Computed values

According to r2SCAN meta-GGA, an O atom (bonded to 2 In and 1 Zn; 3.27 Å from the defect) at an O vacancy (charge 0; the missing O was bonded to 1 In, 1 Ga and 2 Zn; nearest metals Zn at 1.6 Å, Zn at 1.7 Å, In at 2.1 Å, Ga at 2.9 Å and Ga at 3.7 Å) in amorphous In-Ga-Zn-O (In:Ga:Zn = 1:1:2) (remark: such values missed their lab check; a learned potential made the glass; includes a lasting rearrangement of the glass) has an oxygen-17 quadrupolar coupling C_Q of 6.70 MHz and a η (EFG) of 0.24. At the LAK on r2SCAN geometries level, an O atom (bonded to 1 In and 3 Ga; to 1 In and 2 Ga without the defect; 2.76 Å from the defect) at an O vacancy (charge 0; the missing O was bonded to 2 Ga and 1 Zn; nearest metals Ga at 1.1 Å, Zn at 2.1 Å, Ga at 2.8 Å, Ga at 3.0 Å and Ga at 3.2 Å) in am-InGaZnO$_{4}$ (remark: such values missed their lab check; a learned potential made the glass; the sign means little, as η is near 1) shows an oxygen-17 quadrupolar coupling C_Q of -0.86 MHz. At the HSE06 on r2SCAN geometries level, an O atom (bonded to 1 In and 3 Zn at 1.94 to 2.20 Å) (the lower in coupling of 2 such) in amorphous In-Ga-Zn-O (In:Ga:Zn = 1:1:4) (quenched sample no. 1, free of defects) (remark: such values missed their lab check; a learned potential made the glass) shows an oxygen-17 quadrupolar coupling C_Q of -2.30 MHz. At the r2SCAN meta-GGA level, an O atom (of a hydroxyl; neighbours Ga at 1.95 Å (which has 4 O), Zn at 2.08 Å (4 O), Zn at 2.10 Å (5 O); H at 0.992 Å; 0.99 Å from the defect) at interstitial H (charge -1; as a hydroxyl; nearest metals Ga at 2.3 Å, Ga at 2.4 Å, Zn at 2.6 Å, Zn at 2.6 Å and Zn at 2.6 Å) in amorphous In-Ga-Zn-O (In:Ga:Zn = 2:1:1) (remark: such values missed their lab check; a learned potential made the glass; it may ionize in a larger cell; metals trap two of the electrons, and in HSE06 such forms are almost never as stable as charge +1) shows an oxygen-17 quadrupolar coupling C_Q of -4.32 MHz and a η (EFG) of 0.49. According to r2SCAN meta-GGA, an O atom (bonded to 1 In, 1 Ga and 1 Zn; 3.09 Å from the defect) at an O vacancy (charge 0; the missing O was bonded to 1 In, 2 Ga and 1 Zn; nearest metals Ga at 1.6 Å, In at 1.7 Å, Ga at 2.1 Å, Zn at 2.5 Å and Zn at 3.6 Å) in amorphous In-Ga-Zn oxide (In:Ga:Zn = 1:2:1) (remark: such values missed their lab check; a learned potential made the glass) has an oxygen-17 quadrupolar coupling C_Q of 4.45 MHz and a η (EFG) of 0.71. At the HSE06 on r2SCAN geometries level, an O atom (bonded to 1 In, 1 Ga and 1 Zn; 3.04 Å from the defect) at an O vacancy (charge +2; the missing O was bonded to 3 In and 1 Ga; nearest metals In at 2.0 Å, In at 2.4 Å, In at 2.7 Å, Ga at 2.9 Å and In at 3.2 Å) in amorphous In-Ga-Zn-O (In:Ga:Zn = 4:2:3) (remark: such values missed their lab check; a learned potential made the glass) shows an oxygen-17 quadrupolar coupling C_Q of 7.47 MHz. At the r2SCAN meta-GGA level, an O atom (bonded to 2 In and 1 Ga; 3.17 Å from the defect) at an O vacancy holding two H (charge +2; as one H on metal and a hydroxyl; the missing O was bonded to 3 In; nearest metals In at 2.0 Å, In at 2.3 Å, In at 2.6 Å, In at 2.9 Å and In at 3.3 Å) in amorphous In-Ga-Zn-O (In:Ga:Zn = 5:1:6) (remark: such values missed their lab check; a learned potential made the glass) shows an oxygen-17 quadrupolar coupling C_Q of 4.63 MHz and a η (EFG) of 0.69.